Computed values

When a (10-10) film of TaMo3N4 (about 7 Å thick, with As for the outermost N) is calculated with PBEsol, the WF is 5.07 eV.
We ran PW91 on Al₃Ag₂Co₂(010) (Cm, monoclinic) (thickness t = 5.7 Å) and found that its WF is 3.87 eV.
When a (100)-oriented film of InPd₃ (approximately 8 Å in thickness, {110}-oriented in the parent tetragonal frame, magnesium in place of the outermost indium) is calculated with PBEsol, the WF is 4.59 eV.
We ran vdW-DF-cx on a sheet of Zr2WTiSe8 (P2/m) (1 layer) and found that its WF is 5.27 eV.
We ran LDA on CuAu I(110) (thickness t = 4.0 Å) and found that its WF is 5.40 eV.
We ran LDA on the (11-20) surface of Pb2CGe (R3m) (9.9 Å film) and found that its WF is 4.07 eV.
When the (100) surface plane of yttrium nickel borocarbide (YNi₂B₂C) (I4/mmm, tetragonal) (thickness t = 5.3 Å) is calculated with PBE, the WF is 4.05 eV.
We ran PBEsol on MoW₂Si₆(100) (Fmmm, orthorhombic) (thickness t = 6.8 Å) and found that its WF is 4.37 eV.
We ran PBE on Ta₆C₂N(112̄0) (P312, trigonal) (thickness t = 8.1 Å) (remark: doubtful: the cell's symmetry or starting geometry may have kept it from a lower structure) and found that its WF is 3.75 eV.
We ran vdW-DF-C09 on NiTiGe(001) (Pnma, orthorhombic) (thickness t = 10.6 Å) and found that its WF is 3.74 eV.
We ran PBEsol on ordered W₀.₅Mo₀.₅(100) (Cmmm, orthorhombic) (thickness t = 6.3 Å) and found that its WF is 4.10 eV.
We ran rev-vdW-DF2 on a 2D sheet of ordered Zr₀.₅Ti₀.₅Te₂ (P2/m, monoclinic) (layer count 2) and found that its WF is 5.10 eV.
We ran PBE on hexagonal niobium disilicide(0001) (thickness t = 4.4 Å) and found that its WF is 4.42 eV. Experiment gives NbSi2 (P6222) a work function of 4.2 eV.
When Pb₂Pd(100) (I4/mcm, tetragonal) (thickness t = 10.5 Å) is calculated with PBE, the WF is 3.86 eV.
When Cr₃B₄(100) (Immm, orthorhombic) (thickness t = 5.8 Å) is calculated with PBE (remark: doubtful), the WF is 4.67 eV. In experiments on Cr3B4 (Immm), the work function is 3.14 eV (298 K).
When CuCo₂(110) (I4/mmm, tetragonal) (thickness t = 5.4 Å) is calculated with PBE, the WF is 4.73 eV.
We ran PBEsol on Cu2Sb-type manganese aluminum germanide(100) (thickness t = 9.6 Å) and found that its WF is 4.64 eV.
We ran WC on a (001)-oriented film of ordered Mg₀.₅Zn₀.₅O (~11 Å thick, outermost Zn replaced by Hg) and found that its WF is 3.60 eV.
When CuNi(112̄0) (P6̄m2, hexagonal) (thickness t = 4.9 Å) is calculated with r2SCAN (remark: doubtful), the WF is 4.39 eV.
When NiRuGe₂(010) (Pmn2₁, orthorhombic) (thickness t = 5.6 Å) is calculated with MS2, the WF is 4.69 eV.
We ran PBEsol on NbTiC₂(112̄0) (R3̄m, rhombohedral) (thickness t = 9.3 Å) and found that its WF is 3.96 eV.
When ordered W₀.₅Mo₀.₅Si₂(110) (P4/mmm, tetragonal) (thickness t = 9.0 Å) is calculated with r2SCAN, the WF is 4.23 eV.
When AlRu₂Ta(110) (P4/mmm, tetragonal) (thickness t = 6.5 Å) is calculated with PBEsol, the WF is 4.76 eV.
We ran r2SCAN on a (110)-oriented film of NiMoSi (thickness ≈ 10 Å, indices referred to the ordered cell, Nb substituted for the outermost Mo) (remark: doubtful) and found that its WF is 4.50 eV.